compound	symmetry	case	method	closest magnesium–arsenic distance, charge state +2 [Å]
cubic Ga7AlAs8	F-43m, #216	Mg_i, an ordered alloy	DD-RSH-CAM	2.53